First-principles data

With rev-vdW-DF2, we obtain for the (100) LaRu₂GeN surface (Cmcm, orthorhombic) (thickness t = 7.9 Å) (remark: doubtful: it includes the strain energy of another functional's geometry) a surface formation energy of 1.90 J/m². With r²SCAN, we obtain for a Fe atom occupying an Ir lattice site (next to 8 Ir and 4 Rh) in VIr₆Rh (P4/mmm, tetragonal) (site fraction 1/24) a N(E) within ~0.4 eV of EF of 0.863 states/eV per atom, a spin polarization near the Fermi level of -1.15 %, a net μ_spin per cell of 4.27 μ_B and a maximum local spin moment of 3.263 μ_B. With HSE06, we obtain for Ti₅MnIr₆ (P2/m, monoclinic) (remark: not the ground state) a net magnetic moment μ of 0.35 μB/atom. With optPBE-vdW, we obtain for the (001) YZr₅In₆ surface (Immm, orthorhombic) (thickness t = 6.7 Å) a N(E) within ~0.2 eV of EF of 1.342 states/eV per atom. Calculations on LuAlF₆ (Fm-3m, cubic) with GGA-PBEsol yield an effective mass of electrons of 0.58 m₀. Calculations on the (110) surface of Ag2Cu7 (I4/mmm) (5.8 Å film) with HSE06 (remark: doubtful: it includes the strain energy of another functional's geometry) yield a surface formation energy of 1.18 J/m². With PET-OMAD-S+D3(BJ) (machine-learned potential), we obtain for Cs₄MgAs₂ (R-3m, rhombohedral) a formation enthalpy of -0.42 eV atom⁻¹. Calculations on Zn2Lu2AlGaSe2Te6 (P1) with HSE06 yield a calculated band gap of 1.65 eV. Calculations on Al substituting for Ga in Ti3Cu2Ga (P4/mmm) (1 in 4) with GGA-PBEsol yield an energy of substitution of 0.23 eV. With HSE06, we obtain for a neutral missing La atom in La₂AgCu₄Ge₃ (P-4m2, tetragonal) (simulation box of 30 atoms) a N(E) within ~0.4 eV of EF of 0.304 states/eV per atom. With LDA (VWN), we obtain for HfTa₃ (P4/mmm, tetragonal) (remark: doubtful: it includes the strain energy of another functional's geometry) a ΔE_mix vs. Im-3m Ta and Im-3m Hf of 59.80 meV per atom. Calculations on the neutral Fe self-interstitial in langasite Ba₃Fe₃Si₂TaO₁₄ (simulation box of 46 atoms) with GGA-PBEsol (remark: not the ground state) yield a calculated energy gap between occupied and unoccupied states of 0.000 eV.